First-principles data

Calculations on a neutral Sc vacancy in Sc2HfB6 in P6/mmm (27-atom cell, from the pure elements) with PBEsol yield a defect formation enthalpy ΔHf of 5.6 eV.
With BEEF-vdW, we obtain for neutral Kr at an interstitial site in K7TaAs4 in Pmn2_1 (24-atom cell, μi = μi(pure element)) (remark: doubtful: it includes the strain energy of another functional's geometry) a defect formation enthalpy ΔHf of 1.6 eV.
With rVV10, we obtain for a neutral S vacancy (site 3 of 6) in SnPtS3Te in Cm (24-atom cell, from the pure elements) a defect formation enthalpy ΔHf of 1.5 eV.
With r2SCAN+rVV10, we obtain for a neutral Mo vacancy in Ta3W4Mo in R3 (32-atom cell, μi = μi(pure element)) a defect formation enthalpy ΔHf of 3.9 eV.
With PBEsol+D3(BJ), we obtain for a neutral As antisite on the B site (site 2 of 4) in Ga2B4As3Sb3 in P3m1 (36-atom cell, μi = μi(pure element)) (remark: doubtful: it includes the strain energy of another functional's geometry) a defect formation enthalpy ΔHf of 1.8 eV.
Calculations on a neutral Sr vacancy in Li4SrBi2 in R-3m (49-atom cell, μi = μi(pure element)) with LDA (remark: doubtful: it includes the strain energy of another functional's geometry) yield a defect formation enthalpy ΔHf of 3.5 eV.
With vdW-DF-cx, we obtain for a neutral Y vacancy in SrYCuS3 in Cmcm (36-atom cell, μi = μi(pure element)) (remark: doubtful: it includes the strain energy of another functional's geometry) a defect formation enthalpy ΔHf of 8.3 eV.
With PBEsol, we obtain for neutral H at an interstitial site in V15Pt in Pm-3m (32-atom cell, V-rich growth conditions) a defect formation enthalpy ΔHf of -0.4 eV.
Calculations on a neutral Ag vacancy (site 1 of 2) in Pt13Ag3 in P-6m2 (48-atom cell, Pt-rich) with PET-OMAD-S (machine-learned potential) yield a defect formation enthalpy ΔHf of 1.2 eV.
With r2SCAN+D3(BJ), we obtain for a neutral Se vacancy (site 4 of 4) in Pt2SSe2Te in Pm (24-atom cell, μi = μi(pure element)) a defect formation enthalpy ΔHf of 2.2 eV.
With r²SCAN, we obtain for a neutral Na self-interstitial in Cs2NaVI6 in P-3m1 (30-atom cell, μi = μi(pure element)) (remark: doubtful: the cells may be in different spin or electronic states, so their differences needn't come from the stated change) a defect formation enthalpy ΔHf of -2.2 eV.
Calculations on a neutral Ag antisite on the Y site in SrYAgSTe2 in Cmcm (36-atom cell, μi = μi(pure element)) with PBEsol yield a defect formation enthalpy ΔHf of 5.1 eV.
Calculations on a neutral Ag interstitial in CsRbAgSb in P21/m (32-atom cell, from the pure elements) with MACE-MPA-0+D3(BJ) (machine-learned potential) (remark: doubtful: the cell, or its vacuum, may be too small for this result) yield a defect formation enthalpy ΔHf of 1.4 eV.
Calculations on a neutral Lu vacancy in LuTaO4 in P2_1/c (48-atom cell, μi = μi(pure element)) with r2SCAN+rVV10 yield a defect formation enthalpy ΔHf of 15.1 eV.
With LDA, we obtain for neutral Kr at an interstitial site in Sr2Ga2Ge in C2/m (30-atom cell, μi = μi(pure element)) (remark: doubtful: it includes the strain energy of another functional's geometry) a defect formation enthalpy ΔHf of 2.4 eV.
With PET-OMat-S (machine-learned potential), we obtain for a neutral Ru antisite on the Nb site in NbMnRu2 in P4/mmm (32-atom cell, μi = μi(pure element)) a defect formation enthalpy ΔHf of 2.3 eV.
With LDA, we obtain for a neutral O vacancy (next to 1 Ga) in ScInGa2O6 in Cm (30-atom cell, μi = μi(pure element)) (remark: doubtful: it includes the strain energy of another functional's geometry) a defect formation enthalpy ΔHf of 4.8 eV.
With r2SCAN+rVV10, we obtain for a neutral Mo-on-Te antisite (site 4 of 4) in TiMo3Te8 in Pmm2 (24-atom cell, from the pure elements) a defect formation enthalpy ΔHf of 4.2 eV.
Calculations on neutral C at an interstitial site in NbWCo6 in P-6m2 (24-atom cell, μi = μi(pure element)) with BEEF-vdW (remark: doubtful: it includes the strain energy of another functional's geometry) yield a defect formation enthalpy ΔHf of 1.3 eV.
With PBEsol, we obtain for a neutral Ge vacancy in TaVGe in P4/nmm (24-atom cell, μi = μi(pure element)) a defect formation enthalpy ΔHf of 3.3 eV.
With PET-OMat-S (machine-learned potential), we obtain for a neutral Ag antisite on the Ti site in TiRuAgAl in I-4m2 (36-atom cell, μi = μi(pure element)) a defect formation enthalpy ΔHf of 0.9 eV.
With optPBE-vdW, we obtain for a neutral B interstitial in ScZrCu10 in Pmmm (24-atom cell, from the pure elements) (remark: doubtful: it includes the strain energy of another functional's geometry) a defect formation enthalpy ΔHf of 0.5 eV.
Calculations on a neutral Ga antisite on the Zn site in Zn2Ga3Al6 in R-3m (44-atom cell, μi = μi(pure element)) with PBEsol yield a defect formation enthalpy ΔHf of 0.0 eV.
With optB88-vdW, we obtain for a neutral Zn antisite on the Nb site in Ti4Nb4Zn in I4/mmm (27-atom cell, μi = μi(pure element)) (remark: doubtful: it includes the strain energy of another functional's geometry) a defect formation enthalpy ΔHf of 0.1 eV.